Computed values

Q: What does r2SCAN+rVV10 give for Cs4CrSe4 (P4_2/nmc, #137)?
A: The bulk modulus B_0 is 18 GPa.

Q: What does r2SCAN+rVV10 give for CsLiY2S4 (Cmcm, #63)?
A: The theoretical density is 3.78 g/cm^3 and the cohesion energy is 5.07 eV/atom.

Task: estimate the r2SCAN+rVV10 result for KNa4Cl5 (R-3m, #166).
Answer: theoretical density 2.21 g/cm^3, decomposition energy (negative if stable) 11 meV per atom and cohesion energy 3.37 eV/atom

Task: estimate the r²SCAN result for LiPr4Sn8 (Pmm2, #25).
Answer: ΔH_f -0.69 eV/atom

Q: What does r²SCAN give for neodymium scandate(001) (Pnma, #62)?
A: The surface energy is 1.48 J/m^2.

Q: What does r2SCAN+DMFT at 600 K with J = 0.5 eV give for orthorhombic yttrium nickelate (j: 0.5, double counting: following, bands: r2scan, kelvin: 600)?
A: The magnetic-ion contribution to the states at the poorer edge of the DMFT gap (0 if there is no gap or a wide band sets it) is 0.00 %.

Q: What does r²SCAN give for Ni6GaSi (P4/mmm)?
A: The largest atom-resolved magnetic moment is 0.27 μB, the magnetisation μ_0M is 0.17 T, the magnitude of the spin polarization at the Fermi level is 74 % and the magnetic energy difference ΔE = E_other − E_FM (lowest-energy other order) is 13 meV per magnetic atom.

Q: What does r²SCAN give for LiCuGe (P-6m2, #187)?
A: The ΔH_f is -0.19 eV/atom.

Q: What does HSE give for perovskite KZnF3 (Pm-3m)?
A: The calculated band-gap energy is 6.36 eV.

Q: What does r2SCAN+DMFT at 600 K with a fixed double counting, paramagnetic give for NdNiSn (Pnma) (remark: 4f levels left out; 4f moments left out)?
A: The calculated paramagnetic-phase band gap from dynamical mean-field theory is 0.0 eV, the DMFT mass renormalization is 1.20, the Sommerfeld constant per formula unit calculated within DMFT is 7.9 mJ/(mol K²), the largest instantaneous local magnetic moment along one axis from DMFT is 0.99 μB and the DMFT long-time local moment along one axis in the paramagnetic state, maximum over sites is 0.10 μB.

In experiments on GaN (wurtzite, P63mc), the band gap is 3.44 eV (300 K).
Task: estimate the HSE06, with r2SCAN's spin-orbit correction result for rock-salt GaN (Fm-3m).
Answer: calculated band-gap energy (E_g) in the PV cell 1.90 eV

Q: What does PBEsol-1/2 on O 2p and S 3p give for Cd2OS (Pna2_1, #33) (shells: O 2p S 3p)?
A: The difference between the direct and fundamental band gaps (PBEsol-1/2 on O 2p and S 3p) is 0.00 eV.

Task: estimate the r²SCAN result for Ti6Bi2P (P-62m, #189).
Answer: ΔH_f -0.56 eV/atom

Q: What does r²SCAN give for TiVGeC (P-3m1, #164)?
A: The calculated band-gap energy is 0.00 eV.

Task: estimate the r²SCAN result for ZrGe2O6 (P-31m).
Answer: calculated band-gap energy 4.15 eV

Q: What does r²SCAN give for orthorhombic MnCoSi(101) (Pnma, #62)?
A: The workfunction is 4.38 eV.